DFT results

WVC2 (P-6m2) by PET-OMAD-S (machine-learned potential) -> softest optical mode frequency at q = 0 (negative if unstable) 222.8 cm^-1